Within r2SCAN+rVV10, As5SnTa4 (C2/m, #12) is found to have a formation energy per atom of -0.52 eV atom⁻¹.
Cu2HfMnS4 (Pc, #7) was studied in r2SCAN+rVV10, where its volume equals 17.9 Å^3/atom.
Within r2SCAN+rVV10, Al2CuSiTe6 (P3, #143) is found to have a crystal density of 5.21 g/cc, a formation energy with respect to competing phases of 115 meV/atom, a cohesive energy of 3.35 eV atom⁻¹ and a DOS at E_F of 0.14 per eV per atom.
a (012)-oriented BiHgNa surface (Pnma, #62) was studied in r2SCAN+rVV10 (remark: perhaps lowered by a distortion), where its specific surface energy equals 0.39 J m-2.
Within r²SCAN, N2Zr3 (R-3c, #167) is found to have a bulk modulus K of 206 GPa.
Ag3GeInO5 (P4/nmm, #129) was studied in r²SCAN, where its magnetic moment per atom equals 0.00 μB/atom.
Within r2SCAN+rVV10, Hg4O4Si (P-1, #2) is found to have a calculated minimum direct band gap of 2.16 eV.
Within r2SCAN+DMFT at 600 K with a fixed double counting, Co4Ge (I4/m, #87) (double counting: fixed, bands: r2scan, kelvin: 600) is found to have a proportion of states on the magnetic ions at the poorer edge of the DMFT band gap, defined as 0 if the gap is absent or set by a broad band of 0.00 %.
HfMg4N4 (C2/c, #15) was studied in r²SCAN, where its magnetic moment per atom equals 0.00 μB/atom.
Within r2SCAN+rVV10, AgO5PRu (P212121, #19) is found to have a magnetic moment per atom of 0.00 μB/atom.
Ca2TaO4 (Pnnm) (no spin) was studied in r²SCAN, where its volume equals 12.6 Å^3/atom.
S3Sn (Pnma, #62) was studied in r2SCAN+rVV10, where its crystal density equals 3.64 g/cc, its formation energy with respect to competing phases equals 78 meV/atom, its cohesive energy equals 3.49 eV atom⁻¹ and its DOS at E_F equals 0.02 per eV per atom.